{"formula": "Mg2TiSnO6", "sg": "R3, no. 146", "xc": "r2SCAN", "ρ [g/cm³]": 4.80, "E_compound − E_competing phases [meV per atom]": 32, "cohesion energy [eV/atom]": 5.59}
{"formula": "Cu2BeSiTe4", "sg": "I-42m, no. 121", "xc": "r2SCAN+rVV10", "ρ [g/cm³]": 5.66, "cohesion energy [eV/atom]": 3.54}
{"formula": "ThRu2Be2", "sg": "Fddd, no. 70", "xc": "r2SCAN", "ρ [g/cm³]": 9.57, "E_compound − E_competing phases [meV per atom]": 175, "cohesion energy [eV/atom]": 5.52, "N(E_F) [per eV per atom]": 0.58}
{"formula": "PbCd3Si2O9", "sg": "P21/c", "xc": "r2SCAN", "ρ [g/cm³]": 6.40, "E_compound − E_competing phases [meV per atom]": -2, "cohesion energy [eV/atom]": 4.68}
{"formula": "Y2Ni9B", "sg": "P6/mmm, no. 191", "xc": "r2SCAN", "ρ [g/cm³]": 7.80, "E_compound − E_competing phases [meV per atom]": 3, "cohesion energy [eV/atom]": 5.07, "N(E_F) [per eV per atom]": 0.66}
{"formula": "CaTi2Ta4N10", "sg": "Cm, no. 8", "xc": "r2SCAN", "ρ [g/cm³]": 8.07, "E_compound − E_competing phases [meV per atom]": 29}
{"formula": "K2TeO4", "sg": "Pnma", "xc": "r2SCAN", "ρ [g/cm³]": 3.30, "cohesion energy [eV/atom]": 3.70}
{"formula": "LaTe3", "sg": "Cmcm, no. 63", "observed": "density 6.88 g/cm³ (orthorhombic (pseudotetragonal))", "xc": "r2SCAN+rVV10", "ρ [g/cm³]": 6.70, "E_compound − E_competing phases [meV per atom]": -12, "cohesion energy [eV/atom]": 4.19, "N(E_F) [per eV per atom]": 0.20}
{"formula": "LiPd6Pb", "sg": "P63/mmc", "xc": "r2SCAN", "ρ [g/cm³]": 11.21, "E_compound − E_competing phases [meV per atom]": 58, "cohesion energy [eV/atom]": 3.87, "N(E_F) [per eV per atom]": 0.87}
{"formula": "Ca2IrSi3", "sg": "P6/mmm, no. 191", "xc": "r2SCAN", "ρ [g/cm³]": 4.79, "E_compound − E_competing phases [meV per atom]": 74, "cohesion energy [eV/atom]": 4.89, "N(E_F) [per eV per atom]": 0.43}
{"formula": "TlPrTe2", "sg": "R-3m, no. 166", "observed": "density 6.76 g/cm³ (α-NaFeO2 type, X-ray density)", "xc": "r2SCAN+rVV10", "ρ [g/cm³]": 6.82, "E_compound − E_competing phases [meV per atom]": -25}
{"formula": "KBa7Ni9Ru3Zn4GeAs15", "sg": "Pmm2, no. 25", "xc": "r2SCAN", "ρ [g/cm³]": 6.47, "E_compound − E_competing phases [meV per atom]": 26, "cohesion energy [eV/atom]": 3.93, "N(E_F) [per eV per atom]": 0.46}
{"formula": "TaTe2", "sg": "R3m, no. 160", "observed": "TaTe2 (monoclinic, C2/m): density 9.4 g/cm³ (298 K)", "xc": "r2SCAN+rVV10", "ρ [g/cm³]": 8.75, "E_compound − E_competing phases [meV per atom]": 21, "cohesion energy [eV/atom]": 4.86}
{"formula": "alpha-Si3N4", "observed": "density 3.2 g/cm³ (α, 300 K), cohesive energy 3993.2 kJ/mol (α)", "xc": "r2SCAN", "ρ [g/cm³]": 3.19, "E_compound − E_competing phases [meV per atom]": -497, "cohesion energy [eV/atom]": 6.02}
{"formula": "Sr8Ru15Sb16", "sg": "P-4m2, no. 115", "xc": "SCAN", "ρ [g/cm³]": 7.82, "N(E_F) [per eV per atom]": 0.36}
{"formula": "MgHgAs4", "sg": "F222", "xc": "r2SCAN", "ρ [g/cm³]": 5.79, "E_compound − E_competing phases [meV per atom]": 71, "cohesion energy [eV/atom]": 2.46}
{"formula": "AcBiO2Te", "sg": "Cmcm, no. 63", "xc": "r2SCAN+rVV10", "ρ [g/cm³]": 8.88, "E_compound − E_competing phases [meV per atom]": 3, "cohesion energy [eV/atom]": 5.07}
{"formula": "CoNi3Si8", "sg": "I4/mmm, no. 139", "xc": "r2SCAN", "ρ [g/cm³]": 5.00, "E_compound − E_competing phases [meV per atom]": -19, "cohesion energy [eV/atom]": 5.06, "N(E_F) [per eV per atom]": 0.11}
{"formula": "Ta13W6Pb", "sg": "P4/mmm, no. 123", "xc": "r2SCAN+rVV10", "ρ [g/cm³]": 17.48, "E_compound − E_competing phases [meV per atom]": 62, "cohesion energy [eV/atom]": 8.11, "N(E_F) [per eV per atom]": 0.88}
{"formula": "RbTl3Cl2F2", "sg": "R-3m, no. 166", "xc": "r2SCAN+rVV10", "ρ [g/cm³]": 6.43, "E_compound − E_competing phases [meV per atom]": 56, "cohesion energy [eV/atom]": 3.30}
{"formula": "(CO2)(TeF6)", "sg": "R-3, no. 148", "xc": "r2SCAN+rVV10", "ρ [g/cm³]": 3.26, "E_compound − E_competing phases [meV per atom]": 15, "cohesion energy [eV/atom]": 4.07}
{"formula": "KBa4Sr3Bi3Te3", "sg": "R3, no. 146", "xc": "r2SCAN+rVV10", "ρ [g/cm³]": 5.61, "E_compound − E_competing phases [meV per atom]": 33, "cohesion energy [eV/atom]": 3.69}
{"formula": "Sr2ZnO3", "sg": "Pnma, no. 62", "xc": "r2SCAN", "ρ [g/cm³]": 5.41, "E_compound − E_competing phases [meV per atom]": 23, "cohesion energy [eV/atom]": 4.77}
{"formula": "calcium ferrite-type CaAl2O4", "observed": "CaAl2O4 (P21/c): density 2.98 g/cm³", "xc": "r2SCAN", "ρ [g/cm³]": 3.99, "E_compound − E_competing phases [meV per atom]": 31, "cohesion energy [eV/atom]": 6.24}
{"formula": "Ni2AlSi", "sg": "P6_3/mmc, no. 194", "xc": "r2SCAN", "ρ [g/cm³]": 5.97, "E_compound − E_competing phases [meV per atom]": -6, "cohesion energy [eV/atom]": 4.98, "N(E_F) [per eV per atom]": 0.27}
{"formula": "SrCdHf2O6", "sg": "Pmc21", "xc": "r2SCAN", "ρ [g/cm³]": 8.32, "E_compound − E_competing phases [meV per atom]": 26, "cohesion energy [eV/atom]": 6.45}
{"formula": "ThP2O7", "sg": "R-3, no. 148", "observed": "ThP2O7 (α, cubic, Pa-3): density 4.06 g/cm³ (powder)", "xc": "r2SCAN", "ρ [g/cm³]": 3.88, "cohesion energy [eV/atom]": 6.23}
{"formula": "K2WO4", "sg": "C2/m", "observed": "density 4.208 g/cm³ (monoclinic)", "xc": "r2SCAN", "ρ [g/cm³]": 4.23, "E_compound − E_competing phases [meV per atom]": -105, "cohesion energy [eV/atom]": 5.38}
{"formula": "Mn5Al2B2", "sg": "Cmce, no. 64", "xc": "r2SCAN", "ρ [g/cm³]": 5.67, "E_compound − E_competing phases [meV per atom]": 108, "cohesion energy [eV/atom]": 4.22, "N(E_F) [per eV per atom]": 0.38}
{"formula": "NaPd3AsP5", "sg": "Cc, no. 9", "xc": "r2SCAN", "ρ [g/cm³]": 5.40, "E_compound − E_competing phases [meV per atom]": 37, "cohesion energy [eV/atom]": 3.79}
{"formula": "Cs11Sb3O13", "sg": "Pm", "xc": "r2SCAN", "ρ [g/cm³]": 4.25, "E_compound − E_competing phases [meV per atom]": 49, "cohesion energy [eV/atom]": 3.52}
{"formula": "Ba2La2Cu5Au", "sg": "P-3m1, no. 164", "xc": "r2SCAN", "ρ [g/cm³]": 6.51, "E_compound − E_competing phases [meV per atom]": 37, "cohesion energy [eV/atom]": 3.74, "N(E_F) [per eV per atom]": 0.70}